Simulation summary

compound  space group  system  theory  remark  result
MnGaAl  Amm2  iron atom occupying a manganese lattice site, site fraction 1/12  r²SCAN+rVV10  -  density of states within about 0.4 eV of the Fermi level 0.414 states/eV per atom; spin polarisation near the Fermi level -14.29 %; net spin moment of the cell 23.3 μB; largest spin moment on one atom 2.622 μB
Ba2ZnGa3Al4  C222  -  HSEsol  -  density of states within about 0.4 eV of the Fermi level 0.249 states/eV per atom
Ti<sub>2</sub>Rh  I4/mmm  sodium atom occupying a rhodium lattice site, site fraction 1/9  PBEsol  -  density of states within about 0.4 eV of the Fermi level 0.685 states/eV per atom
Nb<sub>2</sub>ReWSe<sub>8</sub>  Cm  -  HSE06+D3(BJ)  doubtful: the average over energy may be far from the value at the Fermi level itself, and can even change the other way  density of states within about 0.4 eV of the Fermi level 0.226 states/eV per atom
Zr<sub>3</sub>Fe  Cmcm  -  HSE06  -  density of states within about 0.4 eV of the Fermi level 0.924 states/eV per atom
Ba2PdAu3Ga4  P-4m2  -  HSE12  -  density of states within about 0.4 eV of the Fermi level 0.415 states/eV per atom
In5Ga3Te8  I4/mmm  neutral Te-on-Ga antisite (site 1 of 2), 32-atom cell  MS-B86bl  -  density of states within about 0.4 eV of the Fermi level 0.394 states/eV per atom
Ti2NbZn  P4/mmm  neutral Ti vacancy, 32-atom cell  HSE06  -  density of states within about 0.4 eV of the Fermi level 0.766 states/eV per atom
Sr<sub>5</sub>Ge<sub>3</sub>  I4/mcm  indium atom occupying a germanium lattice site (8-fold site), site fraction 1/12  rev-vdW-DF2  -  density of states within about 0.4 eV of the Fermi level 0.638 states/eV per atom
TaTi<sub>3</sub>C<sub>4</sub>  Pm-3m  neutral carbon self-interstitial, supercell of 32 atoms  PBEsol  -  density of states within about 0.4 eV of the Fermi level 0.256 states/eV per atom
Cu<sub>3</sub>AuIn<sub>5</sub>Sn<sub>3</sub>  Cm  -  PBEsol  -  density of states within about 0.4 eV of the Fermi level 0.339 states/eV per atom; energy of mixing from Au4In5Sn3 and Cu4In5Sn3 in the I-42m structure 4.632 meV/atom
HfTaAg  P4/nmm  zirconium atom occupying a tantalum lattice site, site fraction 1/8  r2SCAN  -  density of states within about 0.4 eV of the Fermi level 0.797 states/eV per atom
Mo2Ir5Pt  Amm2  Nb substituting for Mo (site 2 of 2), 1 in 8  r²SCAN+SOC  -  density of states within about 0.4 eV of the Fermi level 0.692 states/eV per atom
Zr<sub>8</sub>C<sub>5</sub>N<sub>3</sub>  R-3m  phosphorus atom occupying a carbon lattice site (site 1 of 3), x_P = 20%  r²SCAN+SOC  -  density of states within about 0.4 eV of the Fermi level 0.258 states/eV per atom
fluorite-type PtSn2  Fm-3m  Zn substituting for Pt, 1 in 8  HISS  doubtful  density of states within about 0.4 eV of the Fermi level 0.292 states/eV per atom
TaMo<sub>4</sub>CN<sub>4</sub>  P3m1  chromium atom occupying a molybdenum lattice site (site 1 of 4), x_Cr = 25%  PBEsol  -  density of states within about 0.4 eV of the Fermi level 0.503 states/eV per atom